Computed values

## dried a-SiO$_{2}$ slab with a free OH coverage of 1.4 nm⁻² and strained Si exposed at the surface, surface O atom (bonded to Si, and to Hf of the adsorbate; 0.9 Å below the adsorbate-free surface's top heavy atom; one of 2 alike) beside reacted HfBr4 (split into Br3Hf (on O and Si) and Br (on Si)), surface coverage 0.69 nm⁻²
PBEsol ΔSCF on r2SCAN+rVV10 geometries results
remark: its lab check passed, but had no case like this; one small patch, and a learned potential made the glass; the surface is metastable, as it has a lower form; other products may be lower
O 1s XPS binding energy referred to the vacuum level of the surface before adsorption and calibrated to a single measured peak: 536.91 eV
O 1s BE shift from the substrate signal: -1.27 eV